Compound	Symmetry	Functional	Result
Na₃CeNp₂N₆	C2/m	r2SCAN	volume per atom 15.0 Å³ per atom
InRuI6	C2	r²SCAN+rVV10	number of electrons in occupied 5s states per In atom 1.1; indium 5s band centre (filled states only, valence band top at zero) -6.00 eV; number of electrons in occupied 5p states per In atom 1.7; number of electrons in occupied 4d states per Ru atom 7.0; ruthenium 4d band centre (filled states only, valence band top at zero) -2.07 eV; number of electrons in occupied 5p states per I atom 5.1